Crystal & Method & Remark & Result \\
\hline
oxygen vacancy in amorphous In–Sn–O (In:Sn = 1:1) & HSE06 (relaxed in HSE06) & a learned potential made the glass; not checked against measurements; the RPA puts such levels lower in energy; some of its traps are shallow in r2SCAN, and may ionise in a larger cell & std. dev. of the charge-state transition level ε(+2/0) over sites 0.37 eV; std. dev. of ε(+2/0) across sites, each charge state taken after any hop to lower energy 0.23 eV; site-to-site standard deviation of the ε(+2/0) charge-transition level, both charge states at the same site 0.26 eV \\
Cl occupying the oxygen site in underdense a-InGaZnO4 (ρ = 5.53 g cm⁻³) & HISS & a learned potential made the glass; not checked against measurements; some of its traps are shallow in r2SCAN, and may ionise in a larger cell & std. dev. of the charge-state transition level ε(+1/-1) over sites 0.10 eV \\
V_O filled by one H in amorphous In-Sn-O, In:Sn = 9:1 & DFT (r2SCAN) & a learned potential made the glass; not checked against measurements; the RPA puts such levels lower in energy; some of its traps are shallow in r2SCAN, and may ionise in a larger cell; leaves out sites that trap nothing; at some sites another trap is over 1 eV lower & std. dev. of the charge-state transition level ε(+1/-1) over sites 0.48 eV; std. dev. of ε(+1/-1) across sites, each charge state taken after any hop to lower energy 0.53 eV \\
an O vacancy in amorphous In-Ga-Zn oxide (In:Ga:Zn = 1:2:1) & HISS & a learned potential made the glass; not checked against measurements & std. dev. of the charge-state transition level ε(+2/0) over sites 0.44 eV; std. dev. of ε(+2/0) across sites, each charge state taken after any hop to lower energy 0.34 eV \\
an O vacancy holding one H in amorphous In-Mg oxide (In:Mg = 5:1) & hybrid DFT (HSE06) & a learned potential made the glass; not checked against measurements; the RPA puts such levels lower in energy; only 6 of 12 sites gave a value; leaves out sites that trap nothing; some of its traps are shallow in r2SCAN, and may ionise in a larger cell & std. dev. of the charge-state transition level ε(+1/-1) over sites 0.34 eV; std. dev. of ε(+1/-1) across sites, each charge state taken after any hop to lower energy 0.39 eV \\
interstitial H in amorphous In-Si oxide (In:Si = 5:1) & hybrid DFT (HSE06) & a learned potential made the glass; not checked against measurements; the RPA puts such levels lower in energy; some of its traps are shallow in r2SCAN, and may ionise in a larger cell & std. dev. of the charge-state transition level ε(+1/-1) over sites 0.18 eV; std. dev. of ε(+1/-1) across sites, each charge state taken after any hop to lower energy 0.20 eV \\
V_O filled by one H in amorphous In-Ge-O, In:Ge = 5:1 & hybrid DFT (HSE06) & a learned potential made the glass; not checked against measurements; the RPA puts such levels lower in energy; some of its traps are shallow in r2SCAN, and may ionise in a larger cell & std. dev. of the charge-state transition level ε(+1/-1) over sites 0.37 eV; std. dev. of ε(+1/-1) across sites, each charge state taken after any hop to lower energy 0.34 eV \\
V_O filled by one H in amorphous In-W-O, In:W = 14:1 & hybrid DFT (HSE06) & a learned potential made the glass; not checked against measurements; the RPA puts such levels lower in energy; single trapped electrons weren't searched, and may be lower in hybrids; some of its traps are shallow in r2SCAN, and may ionise in a larger cell; leaves out sites that trap nothing; at some sites another trap is over 1 eV lower & std. dev. of the charge-state transition level ε(+1/-1) over sites 0.31 eV; std. dev. of ε(+1/-1) across sites, each charge state taken after any hop to lower energy 0.23 eV \\